| Formula | Symmetry | System | Method | Remark | Surface energy [J/m²] |
|---|---|---|---|---|---|
| ReHfSi (10-10) | P-62m | 6.0 Å film | optB88-vdW | doubtful: it includes the strain energy of another functional's geometry | 2.94 |